Al-on-Ga substitutional defect at the interface of InAs on (001)-oriented GaSb, 0.66×10¹⁴ per cm²
functional: r²SCAN
segregation energy from bulk GaSb: -0.02 eV
shift in band alignment of InAs with respect to GaSb: 0.00 eV